| Formula | Space group | Case | Method | Remark | Ballistic conductance per width (Fermi level shifted by -0.2 eV) [G₀/nm] | Ballistic conductance per width (Fermi level shifted by -0.1 eV) [G₀/nm] | Ballistic conductance per width (Fermi level shifted by +0.1 eV) [G₀/nm] | Ballistic conductance per width (Fermi level shifted by +0.2 eV) [G₀/nm] |
|---|---|---|---|---|---|---|---|---|
| AlCo | Pm-3m | self-supporting film (orientation (110), thickness 0.8 nm), slab of 4 atomic layers, ordered H adlayer (8.9 atoms/nm²) on the top surface, 300 K, transport along [001] | RPBE on rescaled PBEsol geometries | not checked against measurements | 9.44 | 8.34 | 5.95 | 6.03 |